compound & functional & remark & result \\
\hline
elementary step CN* -> C* + N* on the Ru(10$\bar{1}$5) surface & harmonic transition-state theory on optB88-vdW//rev-vdW-DF2 & the same calculation in rev-vdW-DF2 missed its lab check on barriers & log10 of the forward rate constant in s⁻¹ (200 °C) -1.8; log10 of the forward rate constant in s⁻¹ (300 °C) 0.7; log10 of the forward rate constant in s⁻¹ (400 °C) 2.5; log10 of the backward rate constant in s⁻¹ (300 °C, per site at unit coverages) 1.0 \\
the reaction WOCl4* + Si* → WOCl3* + SiCl* on W(110) & harmonic transition-state theory on RPBE//rev-vdW-DF2 & the barrier may be far too high, as the path may not begin at the reactant's lowest pose & log10 of the forward rate constant in s⁻¹ (200 °C, per site at unit coverages) 5.9; log10 of the forward rate constant in s⁻¹ (300 °C, per site at unit coverages) 7.1; log10 of the forward rate constant in s⁻¹ (400 °C, per site at unit coverages) 8.0; log10 of the backward rate constant in s⁻¹ (300 °C, per site at unit coverages) -2.7 \\
reaction Si$_{2}$Cl$_{6}$(a) → SiCl$_{2}$SiCl$_{3}$(a) + Cl(a) on PtSi(011), Si termination, b < a < c axis convention & harmonic transition-state theory on RPBE//rev-vdW-DF2 & the reactant is unbound in this method, so this means little & log10 of the forward rate constant in s⁻¹ (200 °C) 3.4; log10 of the forward rate constant in s⁻¹ (300 °C) 4.9; log10 of the forward rate constant in s⁻¹ (400 °C) 6.0 \\
bond-breaking step that turns adsorbed CH$_{3}$O into adsorbed CH$_{3}$ plus oxygen adatom on Al/Ni-terminated NiAl(110) & harmonic transition-state theory on r2SCAN+rVV10//rev-vdW-DF2 & the same calculation in rev-vdW-DF2 missed its lab check on barriers & log10 of the forward rate constant in s⁻¹ (200 °C) -2.8; log10 of the forward rate constant in s⁻¹ (300 °C) 0.0; log10 of the forward rate constant in s⁻¹ (400 °C) 2.0; log10 of the backward rate constant in s⁻¹ (300 °C, per site at unit coverages) -3.8 \\
Cl atom transfer from adsorbed MoCl$_{5}$ to the Si-terminated Mo$_{5}$Si$_{3}$(110) surface, leaving MoCl$_{4}$* & harmonic transition-state theory on optB88-vdW//rev-vdW-DF2 & the same calculation in rev-vdW-DF2 missed its lab check on barriers; it probably has a faster way to split & log10 of the forward rate constant in s⁻¹ (200 °C) 11.7; log10 of the forward rate constant in s⁻¹ (300 °C) 12.0; log10 of the forward rate constant in s⁻¹ (400 °C) 12.1; log10 of the reaction probability per collision from the gas (300 °C) 0.0 \\
AlH(CH$_{3}$)$_{2}$Cl(a) → AlH(CH$_{3}$)Cl(a) + CH$_{3}$(a) at the Al-terminated Al$_{3}$Ti(110) surface & harmonic transition-state theory on rev-vdW-DF2 & this method missed its lab check on barriers; the saddle is mainly another motion than the bond's breaking & log10 of the forward rate constant in s⁻¹ (200 °C) 9.7; log10 of the forward rate constant in s⁻¹ (300 °C) 10.2; log10 of the forward rate constant in s⁻¹ (400 °C) 10.5; log10 of the backward rate constant in s⁻¹ (300 °C, per site at unit coverages) 8.5 \\
bond scission of adsorbed CHCO that gives CHC* and O* on rhodium (211) & harmonic transition-state theory on rev-vdW-DF2 & this method missed its lab check on barriers & log10 of the forward rate constant in s⁻¹ (200 °C) -1.7; log10 of the forward rate constant in s⁻¹ (300 °C) 0.9; log10 of the forward rate constant in s⁻¹ (400 °C) 2.7; log10 of the backward rate constant in s⁻¹ (300 °C, per site at unit coverages) -2.4 \\
bond scission of adsorbed CH$_{3}$CH that gives CH$_{3}$C* and H* on copper (111) & harmonic transition-state theory on r2SCAN+rVV10//rev-vdW-DF2 & the same calculation in rev-vdW-DF2 missed its lab check on barriers & log10 of the forward rate constant in s⁻¹ (200 °C) 6.1; log10 of the forward rate constant in s⁻¹ (300 °C) 7.3; log10 of the forward rate constant in s⁻¹ (400 °C) 8.1; log10 of the backward rate constant in s⁻¹ (300 °C, per site at unit coverages) 7.5 \\
Ru(C$_{2}$H$_{4}$)Cl(CO)$_{3}$(a) → RuCl(CO)$_{3}$(a) + C$_{2}$H$_{4}$(a) at the Al-terminated RuAl(100) surface & harmonic transition-state theory on rev-vdW-DF2 & this method missed its lab check on barriers; further bonds break past the saddle & log10 of the forward rate constant in s⁻¹ (200 °C) 7.3; log10 of the forward rate constant in s⁻¹ (300 °C) 8.5; log10 of the forward rate constant in s⁻¹ (400 °C) 9.4; log10 of the backward rate constant in s⁻¹ (300 °C, per site at unit coverages) 1.1 \\
NH$_{2}$_ads → NH_ads + H_ads on silicon-terminated tetragonal MoSi$_{2}$(112) & harmonic transition-state theory on RPBE//rev-vdW-DF2 & - & log10 of the forward rate constant in s⁻¹ (200 °C) -6.6; log10 of the forward rate constant in s⁻¹ (300 °C) -3.3; log10 of the forward rate constant in s⁻¹ (400 °C) -1.1; log10 of the backward rate constant in s⁻¹ (300 °C, per site at unit coverages) -1.9 \\
the reaction Al(C2H5)3Cl* → Al(C2H5)3* + Cl* on Al/Rh-terminated RhAl(110) & harmonic transition-state theory on RPBE//rev-vdW-DF2 & the barrier may be too low, as DFT didn't follow the whole path & log10 of the forward rate constant in s⁻¹ (200 °C) 10.3; log10 of the forward rate constant in s⁻¹ (300 °C) 10.8; log10 of the forward rate constant in s⁻¹ (400 °C) 11.2; log10 of the backward rate constant in s⁻¹ (300 °C, per site at unit coverages) 9.3 \\
AlH(CH$_{3}$)Cl* → AlHCl* + CH$_{3}$* on Al/Co-terminated CoAl(110) & harmonic transition-state theory on rev-vdW-DF2 & this method missed its lab check on barriers; no saddle, as the path falls straight to the products & log10 of the forward rate constant in s⁻¹ (200 °C) 10.2; log10 of the forward rate constant in s⁻¹ (300 °C) 10.5; log10 of the forward rate constant in s⁻¹ (400 °C) 10.8; log10 of the backward rate constant in s⁻¹ (300 °C, per site at unit coverages) 8.5; log10 of the reaction probability per collision from the gas (300 °C) 0.0 \\
the reaction SiCl3I* → SiCl3* + I* on Si-terminated MnP-type RhSi(011) (axes b < a < c) & harmonic transition-state theory on r2SCAN+rVV10//rev-vdW-DF2 & the same calculation in rev-vdW-DF2 missed its lab check on barriers; only an estimate, as no saddle converged & log10 of the forward rate constant in s⁻¹ (200 °C) 8.9; log10 of the forward rate constant in s⁻¹ (300 °C) 9.6; log10 of the forward rate constant in s⁻¹ (400 °C) 10.1; log10 of the backward rate constant in s⁻¹ (300 °C, per site at unit coverages) -2.9; log10 of the reaction probability per collision from the gas (300 °C) -1.2 \\
ring ligand loss from adsorbed Ni(cyclo[CCHCHCHCH]) to give Ni* and cyclo[CCHCHCHCH]* on the Si termination of NiSi$_{2}$(111) & harmonic transition-state theory on r2SCAN+rVV10//rev-vdW-DF2 & the same calculation in rev-vdW-DF2 missed its lab check on barriers; no saddle was found on the path & log10 of the forward rate constant in s⁻¹ (200 °C) 5.4; log10 of the forward rate constant in s⁻¹ (300 °C) 6.9; log10 of the forward rate constant in s⁻¹ (400 °C) 7.9; log10 of the backward rate constant in s⁻¹ (300 °C, per site at unit coverages) 9.2 \\
reaction MoHCp(CO)3* + O* → MoH(cyclo[CCHCHCHCH])(CO)3* + OH* on Mo(110) & harmonic transition-state theory on optB88-vdW//rev-vdW-DF2 & the same calculation in rev-vdW-DF2 missed its lab check on barriers; a much lower path may exist & log10 of the forward rate constant in s⁻¹ (200 °C, per site at unit coverages) -17.1; log10 of the forward rate constant in s⁻¹ (300 °C, per site at unit coverages) -11.7; log10 of the forward rate constant in s⁻¹ (400 °C, per site at unit coverages) -7.8; log10 of the backward rate constant in s⁻¹ (300 °C, per site at unit coverages) -3.6 \\
Cl atom transfer from adsorbed SiCl$_{2}$N(CH$_{3}$)$_{2}$ to the Si-terminated TaSi$_{2}$(10$\bar{1}$2) surface, leaving SiClN(CH$_{3}$)$_{2}$* & harmonic transition-state theory on RPBE//rev-vdW-DF2 & the barrier may be far too high, as the path may not begin at the reactant's lowest pose & log10 of the forward rate constant in s⁻¹ (200 °C) 4.7; log10 of the forward rate constant in s⁻¹ (300 °C) 6.1; log10 of the forward rate constant in s⁻¹ (400 °C) 7.2; log10 of the backward rate constant in s⁻¹ (300 °C, per site at unit coverages) 6.0 \\